First-principles data

shortite Na2Ca2(CO3)3 was studied in r2SCAN, where its electronic permittivity by r2SCAN equals 2.46. Within HSE06+D3, LiPN2 (space group I-42d) is found to have a formation energy of -1.02 eV/atom.